Calculated properties

At the transition-state theory on HSE06-D3(BJ)//r²SCAN+rVV10 level, Mo(CO)6 adsorbed on a full inhibitor layer of butanoic acid (bound by nPrCOOH + OH* → C4H7O2* + H2O; 4.5 per nm²), less one molecule per cell, on a-Al₂O₃ slab with 7.2 surface OH per nm² (A = 1.11 nm² per cell) (remark: not checked against measurements; one patch of a glass that a learned potential made; the reference layer relaxed to a lower form; the slab has a lower form; with estimated vibrations) shows an Arrhenius activation energy for molecular desorption (250 °C) of 0.77 eV, a decadic logarithm of the molecular desorption rate constant in s⁻¹ at 150 °C of 7.2, a decadic logarithm of the molecular desorption rate constant in s⁻¹ at 250 °C of 9.0 and a decadic logarithm of the molecular desorption rate constant in s⁻¹ at 350 °C of 10.2.

At the r²SCAN-D4//ωB97X-D3(BJ) level, the gas-phase ion-pair formation e⁻ + MeOCH2CH2OMe → CH2OMe⁺ + CH2OMe⁻ (rearranged) + e⁻ (parent molecule: 1,2-dimethoxyethane) (remark: not checked against measurements) shows a minimum energy thermochemically required for the reaction at 0 K of 8.59 eV.